Simulation summary

HSE06+D3 gives PbBrI (space group R-3m) (at 2 GPa) (remark: without LO-TO splitting) a top optical phonon of 145 cm-1.

DFT (PBEsol) predicts that Mg5SSeTe3 (space group R3m) (+0.8% [0001] uniaxial strain) (remark: without LO-TO splitting) has a top optical phonon of 361 cm-1.

CHGNet 0.3.0+D3(BJ) (machine-learned potential) predicts that SrBi2O4 (space group R-3m) (uniaxially strained by +4.5% along [11-20], zero transverse strain) (remark: without LO-TO splitting) has a top optical phonon of 630 cm-1.

DFT (PBEsol) gives Li2ScTlS2Se2 (space group P1) (-0.75% [010] uniaxial strain) (remark: without LO-TO splitting) a top optical phonon of 366 cm-1.